Computed values

According to r²SCAN+rVV10, C12H17NO2S4 (space group P-1) has a mean Bader basin volume (C) of 10.1 Å³, a mean Bader basin volume (H) of 6.2 Å³, a mean Bader basin volume (O) of 18.7 Å³, a mean Bader basin volume (N) of 14.8 Å³ and a mean Bader basin volume (S) of 17.9 Å³. According to r²SCAN + SOC, Mg₂ZnSe₂S (space group No. 36) has a valence split off energy of 0.28 eV, a valence spin splitting of 3 meV, a valence spin splitting coefficient α of 0.13 eV Å and a conduction spin splitting of 0.00 meV. According to DFT-r2SCAN, ZnSc4Se3 (space group Cmmm) has an interband ε2 (0.5 eV) of 50, an interband ε2 (0.75 eV) of 29, an interband ε2 (1 eV) of 24, an interband ε2 (1.25 eV) of 18, an interband ε2 (1.5 eV) of 15 and an interband ε2 (2 eV) of 9.9. At the DFT-r2SCAN level, hexagonal diplatinum silicide shows a states at Fermi level with spin-orbit coupling of 0.19 per eV per atom and a cohesive energy with spin-orbit coupling of 5.58 eV/atom. According to DFT-r2SCAN, Rb₃(B₁₂H₁₂)At (space group No. 166) has an electrons per atom (filled shells, At 6p) of 5.7 and a band centre from the valence band top (filled shells, At 6p) of -0.26 eV. According to r²SCAN+rVV10, LiBaPaTe₃ (space group No. 11) has a formation energy of -1.38 eV per atom. According to DFT-r2SCAN, BaAuZn₂P (space group No. 107) has a mean Bader charge (Ba) of 1.31 e, a mean Bader charge (Au) of -0.97 e, a mean Bader charge (Zn) of 0.39 e and a mean Bader charge (P) of -1.13 e. According to DFT-r2SCAN, La₅RuGe₂ (space group No. 55) has a volume of 28.9 Å³ per atom. At the DFT-r2SCAN level, Mn₂Pd₈Pt (space group No. 12) shows a resistivity times mean free path along worst axis of 16.0 ×10⁻¹⁶ Ω m². At the DFT-r2SCAN level, RbCu₄P₂ (space group No. 166) shows a field gradient Vzz (Rb) of -7.44 ×10²¹ V/m², a field gradient's asymmetry (Rb) of 0.00, a quadrupole coupling size (Rb) of 24.0 MHz, a highest NQR line (Rb) of 12.0 MHz, a field gradient Vzz (P) of -2.87 ×10²¹ V/m² and a field gradient's asymmetry (P) of 0.00. According to r²SCAN+U, Ba₂YPuO₆ (space group No. 87) has a volume of 16.3 Å³ per atom. At the DFT-r2SCAN level, Pb₂(BO₃)Br (space group No. 150) shows a bulk over shear modulus of 2.19, a longitudinal sound speed of 2.91 km/s, a transverse sound speed of 1.55 km/s, a mean sound speed of 1.73 km/s, a Debye temperature of 187 K and a minimum lattice thermal conductivity of 0.44 W/(m K).